First-principles data

## gaseous Cu(OMe)2⁻, anion of: dimethoxocopper
ωB97M-V//ωB97X-D3(BJ) results
spin multiplicity of the ground state: 1

## gaseous WI5
ωB97M-V//PBE0-D3(BJ) results
ground-state spin multiplicity: 2

## gaseous AlCl(SH)⁺, cation of: chloro(sulfanyl)aluminium
ωB97M-V//ωB97X-D3(BJ) results
spin multiplicity of the ground state: 1

## gaseous SnHEt2⁺, cation of: diethylhydridotin
ωB97M-V//ωB97X-D3(BJ) results
spin multiplicity of the ground state: 1

## gaseous MoI4⁺, cation of: molybdenum tetraiodide
ωB97M-V//ωB97X-D3(BJ) results
spin multiplicity of the ground state: 2

## gaseous IrOBr⁺, cation of: bromooxoiridium
ωB97M-V//ωB97X-D3(BJ) results
spin multiplicity of the ground state: 2

## gaseous Rh(NH2), name: amidorhodium
ωB97M-V//ωB97X-D3(BJ) results
spin multiplicity of the ground state: 3

## gaseous ZrCl(OEt)⁺, cation of: chloro(ethoxo)zirconium
ωB97M-V//ωB97X-D3(BJ) results
spin multiplicity of the ground state: 2

## gaseous MoI4⁻, anion of: molybdenum tetraiodide
ωB97M-V//ωB97X-D3(BJ) results
spin multiplicity of the ground state: 4

## gaseous Co(C2H4)2⁻, anion of: bis(ethylene)cobalt
ωB97M-V//ωB97X-D3(BJ) results
spin multiplicity of the ground state: 3

## gaseous Ir(dmap)3, dmap: 1-dimethylamino-2-propoxo
ωB97M-V//PBE0-D3(BJ) results
ground-state spin multiplicity: 1

## gaseous MoCp2(OMe)2, name: bis(cyclopentadienyl)dimethoxomolybdenum
ωB97M-V//ωB97X-D3(BJ) results
spin multiplicity of the ground state: 1